DFT results

Q: What does HSE06 ΔSCF on r²SCAN+rVV10 geometries give for a C atom (in C8H24N4Ta; bonded to 3 H and N; one of 8 alike) of the adsorbed product of the step O-H* + Ta(NMe2)5 → O-Ta(NMe2)4* + HNMe2 on surface-hydroxylated m-HfO2(001) (7.6 OH_br/nm²) (coverage 0.95 per nm²) (remark: its lab check passed, but had no case like this; the product may have lower forms)?
A: The C 1s binding energy (referenced to the vacuum level of the adsorbate-free surface, calibrated to one measured line) is 290.52 eV.

Q: What does PBEsol ΔSCF on r²SCAN+rVV10 geometries give for a C atom (in CO; bonded to O, and to 3 Ti of the surface) of reacted Mo(CO)6 (split into C4MoO4 (on Ti), C (on Ti), O (on Ti) and CO (on Ti)) on bare (0001)-oriented titanium surface (coverage 0.84 per nm²) (remark: its lab check passed, but had no case like this; other products may be lower)?
A: The C 1s BE (vs. EF, one-point calibration to experiment) is 283.96 eV.

Q: What does r²SCAN ΔSCF on r²SCAN+rVV10 geometries give for a C atom (in C10H10LaO3; bonded to H and 2 C; C-C 1.38 to 1.49 Å) of the adsorbed product of the step O-La(C5H5)2* + O3 → O-La(C5H5)(C5H5O3)* (earlier: LaCp3 binds at O-H and loses Cp as CpH) on (101)-oriented α-cristobalite SiO2 with a single-silanol surface concentration of 4.9 × 10¹⁴ cm⁻² (coverage 0.61 per nm²) (remark: its lab check passed, but had no case like this; the product may have lower forms; less sure, as electrons probably drifted into a level that the hole pulls down)?
A: The C 1s binding energy (referenced to the vacuum level of the adsorbate-free surface, calibrated to one measured line) is 288.62 eV.

Task: estimate the RPBE ΔSCF on r²SCAN+rVV10 geometries result for a C atom (bonded to 3 H and Pt; one of 3 alike) of intact adsorbed Pt(MeCp)Me3 on bare (0001)-oriented ruthenium surface (coverage 0.99 per nm²) (remark: its lab check passed, but had no case like this; partly dissociated, with a bond stretched by over 18%; at best metastable, as a reacted form is lower).
Answer: C 1s BE (vs. EF, one-point calibration to experiment) 283.31 eV

Task: estimate the r²SCAN ΔSCF on r²SCAN+rVV10 geometries result for a C atom (in CH3In; bonded to 3 H and In) of reacted InMe3 (split into CH3In (on Co and Si), CH3 (on Co and Si) and CH3 (on Si)) on (111)-oriented CoSi2 with a bare surface ending in the atomic planes Si, Co, Si (coverage 0.91 per nm²) (remark: its lab check passed, but had no case like this; other products may be lower).
Answer: C 1s BE (vs. EF, one-point calibration to experiment) 283.55 eV

Q: What does PBEsol ΔSCF on r²SCAN+rVV10 geometries give for a C atom (in C6H7; bonded to 3 C, and to Ni of the surface) of reacted Pt(MeCp)Me3 (split into C2H6Pt (on Ni and Si), C6H7 (on Ni and Si) and CH3 (on Si)) on pristine (010) facet of Pnma NiSi (smallest lattice constant b) (coverage 0.89 per nm²) (remark: its lab check passed, but had no case like this; the thin slab distorts; the surface is metastable, as it has a lower form; other products may be lower)?
A: The C 1s BE (vs. EF, one-point calibration to experiment) is 284.66 eV.

Q: What does HSE06 ΔSCF on r²SCAN+rVV10 geometries give for a C atom (in a molecule with no bond to the surface; bonded to 3 H and C; one of 4 alike) of intact adsorbed Hf(NEtMe)4 on hydroxylated α-Al2O3(0001) termination with 15.3 μ-OH/nm² (coverage 0.73 per nm²) (remark: its lab check passed, but had no case like this)?
A: The C 1s binding energy (referenced to the vacuum level of the adsorbate-free surface, calibrated to one measured line) is 289.73 eV.

Task: estimate the HSE06 ΔSCF on r²SCAN+rVV10 geometries result for a C atom (in C12H9Co2O6; bonded to O and Co; C-O 1.23 Å, C-Co 1.66 Å) of reacted dicobalt hexacarbonyl tert-butylacetylene (split into C12H9Co2O6 (on N and Si) and H (on N)) on bare β-Si3N4(0001) (coverage 0.67 per nm²) (remark: its lab check passed, but had no case like this; the surface is metastable, as it has a lower form; other products may be lower; less sure, as electrons probably drifted into a level that the hole pulls down).
Answer: C 1s binding energy (referenced to the vacuum level of the adsorbate-free surface, calibrated to one measured line) 292.08 eV

Task: estimate the HSE06 ΔSCF on r²SCAN+rVV10 geometries result for a C atom (in C4H12O4Ti; bonded to 3 H and O; C-O 1.40 Å; one of 3 alike) of reacted Ti(OMe)4 (turned into C4H13O5Ti (with OH from the slab, on Si)) on (OH + H)/Si(100)-(2×1) (one pair per dimer, all OH on one side of the row) (coverage 0.85 per nm²) (remark: its lab check passed, but had no case like this; the surface is metastable, as it has a lower form; other products may be lower).
Answer: C 1s binding energy (referenced to the vacuum level of the adsorbate-free surface, calibrated to one measured line) 291.34 eV

Task: estimate the PBEsol ΔSCF on r²SCAN+rVV10 geometries result for a C atom (in C3H7O; bonded to H, O and 2 C) of reacted iPrOH (split into C3H7O (on Ta) and H (on Ta)) on bare (110)-oriented tantalum surface (coverage 0.81 per nm²) (remark: other products may be lower).
Answer: C 1s BE (vs. EF, one-point calibration to experiment) 286.39 eV

Task: estimate the PBEsol ΔSCF on r²SCAN+rVV10 geometries result for a C atom (in C2H6In; bonded to 3 H and In; one of 2 alike) of the adsorbed product of the step InMe3 → InMe2* + Me* on clean (10-10) surface of wurtzite ZnO (coverage 0.75 per nm²) (remark: its lab check passed, but had no case like this; the product may have lower forms).
Answer: C 1s binding energy (referenced to the vacuum level of the adsorbate-free surface, calibrated to one measured line) 289.10 eV

Task: estimate the r²SCAN ΔSCF on r²SCAN+rVV10 geometries result for a C atom (bonded to 3 H and C; one of 3 alike) of intact adsorbed dicobalt hexacarbonyl tert-butylacetylene on ZrO2(-111) (monoclinic, clean surface) (coverage 0.75 per nm²) (remark: its lab check passed, but had no case like this; at best metastable, as a reacted form is lower).
Answer: C 1s binding energy (referenced to the vacuum level of the adsorbate-free surface, calibrated to one measured line) 289.35 eV

Task: estimate the PBEsol ΔSCF on r²SCAN geometries result for a C atom (bonded to 6 Ti at 2.02 to 2.15 Å; 3.0 Å from the defect's centre; 2.1 Å into the electrode from the electrode's other outer plane) at interstitial F (4.1 Å into the electrode from the electrode's outer plane) in a stack of Ti3AlC(001)/monoclinic HfO2(001)/Ti3AlC(001) (remark: atoms' shifts narrowly missed their lab check; one small model of the interface; the stack's own moments are left out).
Answer: Fermi-level-referenced C 1s binding energy (calibrated with one measured line) 282.40 eV, shift in the carbon 1s binding energy from its average in the interior of the electrode in the structure without the defect 0.06 eV, initial-state component of the C 1s binding-energy shift, referenced to the average peak position inside the electrode in the defect-free structure 0.05 eV and C 1s BE shift due to core-hole screening, relative to the mean line inside the electrode with the defect absent 0.01 eV

Q: What does HSE06 ΔSCF on r²SCAN+rVV10 geometries give for a C atom (bonded to H and 2 C) of intact adsorbed acetylacetone (enol) on clean (111)-oriented Cu2O surface (coverage 0.81 per nm²) (remark: its lab check passed, but had no case like this; another termination may be more stable; the surface is metastable, as it has a lower form; includes a rearrangement of the slab; less sure, as electrons probably drifted into a level that the hole pulls down)?
A: The C 1s binding energy (referenced to the vacuum level of the adsorbate-free surface, calibrated to one measured line) is 290.29 eV.

Task: estimate the r²SCAN ΔSCF on r²SCAN+rVV10 geometries result for a C atom (in C4O4W; bonded to O and W, and to 2 W of the surface) of the adsorbed product of the step W(CO)5* → W(CO)4* + CO* (earlier: W(CO)6 dissociates at its bond to CO) on bare (110)-oriented tungsten surface (coverage 0.88 per nm²) (remark: its lab check passed, but had no case like this; the product may have lower forms).
Answer: C 1s BE (vs. EF, one-point calibration to experiment) 284.42 eV

Task: estimate the r²SCAN ΔSCF on r²SCAN+rVV10 geometries result for a C atom (bonded to 3 H and C) of intact adsorbed BuSH on bare (101) surface of anatase TiO2 (coverage 0.86 per nm²) (remark: its lab check passed, but had no case like this).
Answer: C 1s binding energy (referenced to the vacuum level of the adsorbate-free surface, calibrated to one measured line) 290.10 eV

Q: What does PBEsol ΔSCF on r²SCAN+rVV10 geometries give for a C atom (bonded to 3 H and Al, and to Ga of the surface) of intact adsorbed AlMe3 on clean (110)-oriented GaAs surface (coverage 0.74 per nm²) (remark: its lab check passed, but had no case like this)?
A: The C 1s binding energy (referenced to the vacuum level of the adsorbate-free surface, calibrated to one measured line) is 288.97 eV.

Task: estimate the HSE06 ΔSCF on r²SCAN+rVV10 geometries result for a C atom (in C6H7N; bonded to H and 2 C; one of 5 alike) of reacted aniline (bonded to the surface, from which H2S came loose) on zinc-blende ZnS(110) with one H2S per top-layer Zn, one third dissociated to SH + H (coverage 0.82 per nm²) (remark: its lab check passed, but had no case like this; the surface is metastable, as it has a lower form; other products may be lower).
Answer: C 1s binding energy (referenced to the vacuum level of the adsorbate-free surface, calibrated to one measured line) 289.47 eV

Q: What does HSE06 ΔSCF on r²SCAN+rVV10 geometries give for a C atom (in C4H12NSi; bonded to 3 H and C; one of 2 alike) of the adsorbed product of the step Si-H* + SiH2(NEt2)2 → Si-SiH2(NEt2)* + HNEt2 on Si0.5Ge0.5(100)-(2×1) with the dangling bond of every dimer atom saturated by one H (coverage 0.82 per nm²) (remark: its lab check passed, but had no case like this; one random arrangement of the alloy; the product may have lower forms)?
A: The C 1s binding energy (referenced to the vacuum level of the adsorbate-free surface, calibrated to one measured line) is 289.41 eV.

Q: What does PBEsol ΔSCF on r²SCAN+rVV10 geometries give for a C atom (bonded to 3 H and N; one of 4 alike) of intact adsorbed Hf(NEtMe)4 on bare (111)-oriented aluminum surface (coverage 0.69 per nm²) (remark: its lab check passed, but had no case like this)?
A: The C 1s BE (vs. EF, one-point calibration to experiment) is 285.73 eV.

Task: estimate the PBEsol ΔSCF on r²SCAN+rVV10 geometries result for a C atom (in CH3; bonded to 3 H, and to Si of the surface) of reacted GaMe3 (split into C2H6Ga (on C) and CH3 (on Si)) on bare (11-20) face of 4H-SiC (coverage 0.93 per nm²) (remark: its lab check passed, but had no case like this; other products may be lower).
Answer: C 1s binding energy (referenced to the vacuum level of the adsorbate-free surface, calibrated to one measured line) 288.77 eV and C 1s binding energy shift relative to the substrate peak 0.67 eV

Q: What does r²SCAN ΔSCF on r²SCAN+rVV10 geometries give for a C atom (in C2H6N; bonded to 3 H and N; one of 2 alike) of reacted Sn(NMe2)4 (split into C6H18N3Sn (on Cu) and C2H6N (on Cu)) on bare Cu(100) (coverage 0.99 per nm²) (remark: its lab check passed, but had no case like this; other products may be lower)?
A: The C 1s BE (vs. EF, one-point calibration to experiment) is 284.81 eV.

Q: What does r²SCAN ΔSCF on r²SCAN+rVV10 geometries give for a C atom (bonded to 3 C) of intact adsorbed (1,5-cyclooctadiene)(ethylcyclopentadienyl)iridium on bare (111)-oriented iridium surface (coverage 0.63 per nm²) (remark: its lab check passed, but had no case like this; partly dissociated, with a bond stretched by over 18%; a charge-transfer final state, so the main line may lie higher)?
A: The C 1s BE (vs. EF, one-point calibration to experiment) is 283.30 eV.

Task: estimate the r²SCAN ΔSCF on r²SCAN+rVV10 geometries result for a C atom (in C2F3O2; bonded to 3 F and C) of the adsorbed product of the step OH* + CF3COOH → O2CCF3* + H2O on bixbyite (Ia-3) Y2O3 with a hydroxylated (111) face carrying bridging OH at an areal density of 3.1 nm⁻² (coverage 0.52 per nm²) (remark: its lab check passed, but had no case like this; the product may have lower forms; less sure, as electrons probably drifted into a level that the hole pulls down).
Answer: C 1s binding energy (referenced to the vacuum level of the adsorbate-free surface, calibrated to one measured line) 297.12 eV